[DFT-r2SCAN] LaIn3 (#139): closest In–In contact distance = 3.32 Å, shortest La–In distance = 3.33 Å